compound; functional; remark; result
FeNiHf glass (atomic ratio Fe:Ni:Hf = 46:41:13); DFT-r2SCAN; a learned potential made the glass; "mass density 9.617 g/cc; mean coordination number (MCN) 12.5; mean bond length ⟨d⟩ 2.615 Å; formation energy relative to the pure elements -0.0635 eV atom⁻¹"
amorphous Te64Si21Sb15; r2SCAN+rVV10; a learned potential made the glass; "mass density 4.920 g/cc; Young's modulus 18.2 GPa; mean coordination number (MCN) 2.64; mean bond length ⟨d⟩ 2.661 Å; formation energy relative to the pure elements 0.0130 eV atom⁻¹"
NiFeNbB glass (atomic ratio Ni:Fe:Nb:B = 50:32:5:13); DFT-r2SCAN; a learned potential made the glass; "mass density 8.163 g/cc; mean coordination number (MCN) 12.2; mean bond length ⟨d⟩ 2.487 Å; formation energy relative to the pure elements -0.0197 eV atom⁻¹"
amorphous Si49Al34Ca17 oxide; r2SCAN+rVV10; a learned potential made the glass; "mass density 2.629 g/cc; Young's modulus 83.1 GPa; average coordination number of the cations 4.42; mean bond length ⟨d⟩ 1.861 Å; formation energy relative to the pure elements -3.14 eV atom⁻¹"
amorphous Sb28Se58Te14; r2SCAN+rVV10; a learned potential made the glass; "mass density 5.216 g/cc; Young's modulus 17.9 GPa; mean bond length ⟨d⟩ 2.644 Å; formation energy relative to the pure elements -0.0971 eV atom⁻¹"
amorphous Si–Al–Y–O–N (21.5 at.% Si, 13.8 at.% Al, 5.3 at.% Y, 35.7 at.% O and 23.8 at.% N); r2SCAN+rVV10; a learned potential made the glass; "mass density 3.286 g/cc; Young's modulus 153 GPa; average coordination number of the cations 4.45; mean bond length ⟨d⟩ 1.869 Å; formation energy relative to the pure elements -2.37 eV atom⁻¹"
amorphous Si–B–Y–O–N (17.2 at.% Si, 14 at.% B, 7.8 at.% Y, 48.8 at.% O and 12.2 at.% N); r2SCAN+rVV10; a learned potential made the glass; "mass density 2.961 g/cc; Young's modulus 78.0 GPa; average coordination number of the cations 4.12; mean bond length ⟨d⟩ 1.801 Å; formation energy relative to the pure elements -2.60 eV atom⁻¹"
FeNbP glass (atomic ratio Fe:Nb:P = 64:12:24); DFT-r2SCAN; a learned potential made the glass; "mass density 7.221 g/cc; mean coordination number (MCN) 12.0; mean bond length ⟨d⟩ 2.606 Å; formation energy relative to the pure elements -0.210 eV atom⁻¹"
amorphous GeSiTeSe (atomic ratio Ge:Si:Te:Se = 15:22:50:13); r2SCAN+rVV10; a learned potential made the glass; "mass density 4.472 g/cc; Young's modulus 17.9 GPa; mean coordination number (MCN) 2.72; mean bond length ⟨d⟩ 2.536 Å; formation energy relative to the pure elements -0.0449 eV atom⁻¹"
amorphous Si oxide; a learned potential; -; "mass density 2.175 g/cc; number density 65.40 atoms/nm³; average coordination number of the cations 4.001"
amorphous Zn19W7.4Si7.1Ge3.7O62.8; r2SCAN+rVV10; a learned potential made the glass; "mass density 5.253 g/cc; Young's modulus 70.0 GPa; average coordination number of the cations 4.45; mean bond length ⟨d⟩ 1.876 Å; formation energy relative to the pure elements -2.10 eV atom⁻¹"
amorphous W5TiB4; DFT-r2SCAN; a learned potential made the glass; "mass density 13.79 g/cc; mean bond length ⟨d⟩ 2.581 Å; formation energy relative to the pure elements -0.0709 eV atom⁻¹"
FeCoAlB glass (atomic ratio Fe:Co:Al:B = 43:17:10:30); DFT-r2SCAN; a learned potential made the glass; "mass density 6.731 g/cc; mean coordination number (MCN) 11.8; mean bond length ⟨d⟩ 2.403 Å; formation energy relative to the pure elements -0.0548 eV atom⁻¹"
amorphous Si26.6Al4.4P2.7O66.4; r2SCAN+rVV10; a learned potential made the glass; "mass density 2.331 g/cc; Young's modulus 71.6 GPa; average coordination number of the cations 4.00; mean bond length ⟨d⟩ 1.629 Å; formation energy relative to the pure elements -2.93 eV atom⁻¹"
amorphous SbTeSe (atomic ratio Sb:Te:Se = 6:67:27); r2SCAN+rVV10; a learned potential made the glass; "mass density 5.526 g/cc; Young's modulus 19.9 GPa; mean coordination number (MCN) 2.32; mean bond length ⟨d⟩ 2.748 Å; formation energy relative to the pure elements 0.0779 eV atom⁻¹"
amorphous Ti49Ge34Al17 oxide; r2SCAN+rVV10; a learned potential made the glass; "mass density 3.860 g/cc; Young's modulus 96.4 GPa; average coordination number of the cations 4.90; mean bond length ⟨d⟩ 1.861 Å; formation energy relative to the pure elements -2.71 eV atom⁻¹"